First-principles data

| compound | space group | system | functional | remark | result |
|---|---|---|---|---|---|
| trigonal RhLiS2 | P-3m1 | (10-10) surface, 12.4 Å film | hybrid DFT (HSE06) | - | E_vac − E_CBM 4.9 eV |
| rhombohedral Zr2C | R-3m | (11-20) surface, 6.6 Å film | DFT (r2SCAN) | - | WF 3.1 eV |
| orthorhombic Sn2STe | Pmc21 | - | hybrid DFT (HSE06) | - | E_form -0.3 eV per atom |
| La3FeAu | C2/m | (010) surface, 7.7 Å film | hybrid DFT (HSE06) | doubtful | WF 2.6 eV |